formula	space group	system	theory	remark	result
amorphous InGaZnO4 of low density (5.53 g/cm³)	-	O atom (bonded to 2 In and 1 Ga at 1.87 to 2.17 Å), defect-free, quenched sample 4	r2SCAN with semicore states	such values missed their lab check; a learned potential made the glass	C_Q(¹⁷O) 3.21 MHz
V_N near the Si3N4/Al0.25Ga0.75N interface on the polar faces of Al0.25Ga0.75N	-	Al0.25Ga0.75N side of interface 2, the N-face (000-1) of Al0.25Ga0.75N facing Si3N4, 3.3 Å in, 1 Al and 3 Ga neighbours	HISS	one site in one model; the same calculation in HSE06 missed its lab check	ε(+1/-1) − E_VBM, Al0.25Ga0.75N 3.30 eV
gas-phase reaction Ta(CH3)3Cl2 → Ta(CH3)2Cl2 + CH3	-	-	ωB97M(2)//PBE0-D3(BJ)	not checked against measurements	Δ_rH(298 K) 254.0 kJ mol⁻¹
single tungsten adatom on tungsten (110) with palladium on a quarter of the top-layer lattice sites	-	-	transition-state theory on r2SCAN+rVV10	not checked against measurements; the added element's arrangement is assumed; the prefactor is assumed, and may be tenfold off	site-exchange rate per path with a top-layer atom, 25 °C 4.8e-05 s⁻¹; site-exchange rate per path with a top-layer atom, 100 °C 0.10 s⁻¹; site-exchange rate per path with a top-layer atom, 250 °C 660 s⁻¹; site-exchange rate per path with a top-layer atom, 400 °C 84000 s⁻¹
fluorine interstitial (F_i) in a-In-Ga-Zn-O with In:Ga:Zn = 1:1:2	-	site of a threefold-coordinated fluoride anion at charge -1, F bound to Zn at 2.27 Å and In at 2.29 and 2.31 Å, E_F at the bottom of the conduction band, with respect to ½F2	DD-PBE0	a learned potential made the glass; not checked against measurements; one site in one model	defect formation energy E^f[X^q] for q = -1 -3.62 eV
ligand-exchange pathway from Ga(C2H5)3 + Al(CH3)3 to Ga(C2H5)2(CH3) + Al(C2H5)(CH3)2 in the gas phase	-	-	collision-limit rate theory on CCSD(T)//ωB97X-D3(BJ)	not checked against measurements; no saddle was found, and the real rate may be far lower	upper bound on log10 k_HPL at 100 °C (k in cm³/molecule/s) -9.6; upper bound on log10 k_HPL at 200 °C (k in cm³/molecule/s) -9.5; upper bound on log10 k_HPL at 300 °C (k in cm³/molecule/s) -9.4; upper bound on log10 k_HPL at 400 °C (k in cm³/molecule/s) -9.4
thermal ALD of NiSi on Ni/Si-terminated NiSi(111) from NiCp(NO), then SiCl4, then H2	-	doses: 10 Pa for 2 s then 100 Pa for 10 s then 100 Pa for 10 s, with 5 s purges	a mean-field microkinetic model on optB88-vdW//rev-vdW-DF2 (worse than guessing on published processes)	this model missed its lab check; the model has no sink for the precursor's carbon, so any that stays limits growth; saturation is unsure, as dense layers rebuild the surface; no growth of NiSi, with solid C favoured; that may be false, as this functional puts deposition too far uphill; not yet steady	net growth per cycle of nickel at a deposition temperature of 200 °C 0.00 atoms/nm²; net growth per cycle of silicon at a deposition temperature of 200 °C 0.00 atoms/nm²; net growth per cycle of nickel at a deposition temperature of 300 °C 0.13 atoms/nm²; net growth per cycle of silicon at a deposition temperature of 300 °C 0.00 atoms/nm²
Ni2Si	Pnma	(100) face, outer planes as cut: Si/Si/Ni/Ni at depths of 0.0/0.4/0.6/1.2 Å, axes: 5.0 × 3.7 × 7.0 Å	r2SCAN+rVV10//rev-vdW-DF2	not checked against measurements	surface energy σ (at mid-range chemical potentials) 2.49 J m⁻²
Re on Mo's site beside a vacancy of Se in free-standing monolayer 2H-MoSe2	-	-	r2SCAN+rVV10	not checked against measurements	formation energy when neutral (from hcp Re, bcc Mo and solid Se) 4.00 eV
wurtzite GaN	P63mc	Y migration by the vacancy mechanism, path: the lowest for long-range travel within one plane, on Ga's site, paired with a vacancy of Ga, charge -3	HSE06	not checked against measurements	diffusion barrier 2.52 eV
H + Y system (two neutral atoms in free space)	-	pair energy minus the sum of the isolated-atom energies, lowest state found	scalar-relativistic Hartree-Fock	not checked against measurements	potential energy of interaction with the atoms 0.6 Å apart 66.39 eV; potential energy of interaction with the atoms 0.7 Å apart 40.46 eV; potential energy of interaction with the atoms 0.8 Å apart 25.32 eV; potential energy of interaction with the atoms 0.9 Å apart 16.12 eV; potential energy of interaction with the atoms 1 Å apart 10.25 eV; potential energy of interaction with the atoms 1.1 Å apart 6.315 eV
F on O's site in amorphous In-Ga-Zn oxide (In:Ga:Zn = 2:3:1)	-	at an O site originally bonded to Ga at 1.88 Å, Ga at 2.02 Å, Zn at 2.12 Å, In at 2.22 Å	HSE06 (relaxed in HSE06)	a learned potential made the glass; not checked against measurements; one site in one model	ΔE_rxn of O vacancy filling (½F2 reference, charge 0 → +1, E_F = E_C, negative when favored) -4.52 eV; ΔE_rxn of O vacancy filling (½F2 reference, charge +2 → +1, E_F = E_C, negative when favored) -4.21 eV
amorphous InGa3Zn2O8 capped with amorphous Al2O3	-	W on Ga's site with added H (charge +4; 2.8 Å into the amorphous InGa3Zn2O8 from the interface; nearest its centre are H at 1.7 Å, W at 1.7 Å and O at 1.9 Å) in a stack	PBEsol on HSE06 geometries	atoms' shifts narrowly missed their lab check; one small model of the interface; includes a wider rearrangement of the stack; a lower structure may be missing	initial-state Ga 2p binding energy shift due to the defect, for a single atom 2.9 Å from the defect centre 0.43 eV; initial-state In 3d binding energy shift due to the defect, for a single atom 3.1 Å from the defect centre 0.77 eV; initial-state Ga 2p binding energy shift due to the defect, for a single atom 3.2 Å from the defect centre 0.69 eV; initial-state O 1s binding energy shift due to the defect, for a single atom 3.4 Å from the defect centre 0.59 eV; initial-state O 1s binding energy shift due to the defect, for a single atom 3.6 Å from the defect centre 1.54 eV; defect-induced ΔE_B(Zn 2p) (initial state, averaged over 2 atoms 3.9 Å from the defect center) 0.45 eV
CV	Fm-3m	H in an interstitial position, energetically preferred site, H with 1 neighboring C, referenced to H2 gas	r2SCAN+rVV10 on rescaled r2SCAN geometries	not checked against measurements; run without spin, though r2SCAN would give the crystal moments	heat of solution without zero-point correction 1.66 eV; energy of solution corrected for zero-point vibrations using r2SCAN frequencies 1.80 eV
the gas-phase dissociative ionization e⁻ + Me-amd → CH3NC(CH3)NCH2 + H⁺ + 2 e⁻	-	parent molecule: the neutral radical of the N,N'-dimethylacetamidinato ligand	r2SCAN-D4//ωB97X-D3(BJ)	not checked against measurements	0 K thermochemical threshold energy 15.56 eV
amorphous Si3N4 with 4.3 NH2 and 4.3 NH per nm²	-	reaction N-H* + Hf(NMe2)4 → N-Hf(NMe2)3* + HNMe2 (Hf(NMe2)4 = tetrakis(dimethylamido)hafnium) at a full inhibitor layer of trichloro(propyl)silane (bound by Si(nPr)Cl3 + H* → SiC3H7Cl2* + HCl; 2.6 per nm²), less one molecule per cell,, 1.16 nm² cell	r2SCAN+rVV10	one patch of a glass that a learned potential made; the slab has a lower form	Bader charge of the reacting H atom at the transition state 0.49 e; Bader charge of the reacting Hf atom at the transition state 2.40 e
amorphous SiO2 with 4.1×10¹⁴ OH/cm²	-	reaction O-H* + Ru(EtCp)(NC4H4) → O-Ru(EtCp)* + pyrrole (Ru(EtCp)(NC4H4) = (ethylcyclopentadienyl)(pyrrolyl)ruthenium) at a full inhibitor layer of bis(dimethylamino)dimethylsilane (bound by SiMe2(NMe2)2 + H* → SiC4H12N* + C2H7N; 2.1 per nm²), in-plane cell area 1.45 nm², pressure of the gas 10 Pa	transition-state theory on HSE06-D3(BJ)//r2SCAN+rVV10	not checked against measurements; one patch of a glass that a learned potential made; the slab has a lower form; with estimated vibrations	E_A (Arrhenius) for volatile product desorption at 250 °C 0.61 eV; log10 k_des (k_des in s⁻¹) for the gaseous product at 250 °C 11.8
aniline adsorbed on Ir(111), with a quarter layer of O in fcc hollows (2×2)	-	intact molecule, surface coverage 0.98 nm^-2	r2SCAN+rVV10	not checked against measurements; a bond of the surface opens	adsorption energy, negative when adsorption is favourable -2.12 eV
one Ti atom on free-standing pristine monolayer 1H-MoSe2	-	-	r2SCAN+rVV10	this method missed its lab check; a lower state that displaces an atom of the sheet isn't counted	binding energy at the most stable site, relative to the free atom (positive = bound) 2.46 eV; energy relative to bulk Ti at its deepest site 2.42 eV
gas-phase reaction Ir(MeCp)(chd) + H2O → Ir(OH)(chd) + MeCpH	-	chd: 1,3-cyclohexadiene	transition-state theory on PBE0-D3(BJ)	not checked against measurements; the saddle lies below the separated products; the barrier from the reactants' complex may be much higher	log10 of the pseudo-first-order rate coefficient (s⁻¹) at 200 °C under 100 Pa of the co-reactant -14.6; log10 of the pseudo-first-order rate coefficient (s⁻¹) at 300 °C under 100 Pa of the co-reactant -11.7; log10 of the pseudo-first-order rate coefficient (s⁻¹) at 400 °C under 100 Pa of the co-reactant -9.6
diamond cubic Si	-	Ni in an interstitial position, BTE-RTA at 300 K, neutral defect density of 1e20 cm^-3	r2SCAN + T-matrix and Boltzmann transport	this method missed its lab check; rough, as an atom is too loosely held to be harmonic	ν at 50% cumulative κ_L 1.9 THz; phonon mean free path at 50% cumulative thermal conductivity 520 nm
HfO2	Pca2_1	defect pair of F substituting for O and N substituting for O, q = +2, 3-coordinate O site, point group C1	HSE06 at r2SCAN's lattice	-	bond length r(N–O) in the defect centre 1.520 Å; average distance between the defect F atom and 2 neighboring Hf atoms 2.198 Å
abstraction RhCl3(g) + H(g) → RhCl2(g) + HCl(g)	-	-	CCSD(T)//ωB97X-D3(BJ)	the same calculation in ωB97M-V missed its lab check on activation energies; a ground state's spin is unsure; its basis overbinds saddles with such heavy atoms, so the barrier is probably too low	quartet-path enthalpy barrier at 298 K measured from the separated reactants -175.5 kJ mol⁻¹
aqueous cleavage of the Si-O bond of Si(CH3)3-OSi(OH)3 (a cluster model of a silylated oxide or low-k film) by HF with HCl	-	3 more waters included explicitly, 1 mol dm⁻³ etchant with its components already associated, proceeds directly with no adduct	B3LYP-D4/C-PCM	this method missed its lab check	Gibbs free energy rise ΔG (25 °C, between the two barrier-defining points of ωB97M-V) 98.6 kJ mol⁻¹
CH3C(C)CH on the Al-terminated (110) surface of Al3Ti	-	-	optB88-vdW//rev-vdW-DF2	the same calculation in rev-vdW-DF2 missed its lab check	E_form using CH4 gas and H2 gas as references 3.93 eV
metal-insulator-metal stack (amorphous HfO2, TiN(001) electrodes, O excess of 5.2 atoms/nm²)	-	O atom (bonded to 1 H at 0.97 Å, 1 Ti at 2.20 Å and 2 Hf at 2.33 to 2.35 Å; bonded to the added H; 2.1 Å into the amorphous HfO2 from the electrode's outer plane) at H on O's site (2.6 Å into the amorphous HfO2 from the electrode's outer plane) in a stack	PBEsol ΔSCF on r2SCAN geometries	atoms' shifts narrowly missed their lab check; one small model of the interface; the stack has a lower, rebuilt form; atoms move off their sites; the oxide's binding energies are probably too high	XPS binding energy of O 1s with respect to the Fermi level, calibrated to a single experimental line 531.83 eV
intermediate species in the vapor-phase oxidative addition Pt(PF3)3 + H2 → PtH2(PF3)3	-	spin singlet, original and newly formed bonds coexisting	ωB97M-V//ωB97X-D3(BJ)	not checked against measurements	enthalpy minus the summed enthalpies of the isolated reactants, all at 298 K -6.4 kJ mol⁻¹
IrO2	P4_2/mnm	Al diffusion by exchange with a vacancy, substitutional on the Ir site, paired with V_Ir	RPBE on r2SCAN geometries	not checked against measurements; activation energies built on it missed their lab check	activation energy for migration in the [001] direction 4.10 eV; upper bound on the migration barrier for three-dimensional diffusion 4.21 eV
gaseous AlMe(CH2SiMe3)	-	name: methyl(trimethylsilylmethyl)aluminium	ωB97M-V//ωB97X-D3(BJ)	not checked against measurements	adiabatic electron affinity 1.09 eV
N adatom on clean α-Al2O3(0001)	-	adsorbate loading of 0.73 per nm²	r2SCAN+rVV10	-	length of the shortest adsorbate-to-surface N-Al bond 1.89 Å; length of the shortest adsorbate-to-surface N-O bond 1.50 Å
CF adsorbed on Ru(0001), with a full layer of H in fcc hollows	-	coverage 0.99 per nm², reacted: CHF (with H from the surface, on Ru)	vdW-DF2	not checked against measurements; other products may be lower	adsorption energy with surface reaction, referenced to the gas-phase molecule (exothermic negative) -3.66 eV
the reaction SiHOH* → SiOH* + H* on Si-terminated tetragonal MoSi2(112)	-	-	optB88-vdW//rev-vdW-DF2	not checked against measurements; the surface itself rearranges	ΔE_rxn (species adsorbed separately) -0.06 eV